{"compound": "TbIr₂B₂", "space_group": "Fddd", "method": "DFT (r2SCAN)", "calculated energy band gap [eV]": 0.0}
{"compound": "Mg₂VBr₆", "space_group": "C2/m", "method": "HSE06+D3(BJ)", "calculated energy band gap [eV]": 4.1}